Calculated properties

With r2SCAN+rVV10, we obtain for SnZnSrSe₄ in Fdd2, No. 43 a volume of 28 Å³ per atom.